Compound, Space group, Case, Functional, Remark, Result
C₈H₂Cl₄O₄, C2/m, -, rVV10, doubtful, electron effective mass m* 2.12 m0
Li₂NiBr₅, Cm, +1.6% (010) biaxial strain, PBEsol, -, a 10.15 Å; b 8.562 Å; lattice constant c 5.342 Å; mass per unit volume 3.969 g/cm³; average distance from each atom to its closest neighbor 2.440 Å; d_min(Li–first shell) 2.583 Å
Rh₄Zn₃Sn, I4/mmm, -, optB88-vdW, -, calculated energy gap 0.00 eV
Tl₂MnSnTe₄, I4̄2m, -, rSCAN, -, net spin moment 0.00 μB/atom
V3MoC4, P4/mmm, on the lattice of V3CrC4, r2SCAN, -, compression modulus 420 GPa
KHgF₃, Pm3̄m, -, LDA, -, calculated minimum direct energy gap 2.905 eV
MnFeCoPd, I4̄m2, -, PBEsol+SOC, not the ground state, net spin moment 1.20 μB/atom
MoOs₃, Pmmn, -0.75% (100) biaxial strain, PET-OMAD-S (machine-learned potential), -, mean atomic volume 14.0 Å³/atom